Calculated properties

Pca21-phase HfO₂ doped with 3.12% Y and 3.12% Sc (cation-site basis) and containing 1.56% compensating O vacancies (O-site basis), zero external stress, random alloy modelled by one Hf₃₀YScO₆₃ SQS
functional: GGA-PBEsol
mean static relative permittivity at constant strain: 22.1
low-frequency dielectric constant along [100], the long axis, at constant strain: 19.7
constant-strain static dielectric constant, b-axis component: 23.9
static dielectric constant parallel to the polarization axis c at constant strain: 22.6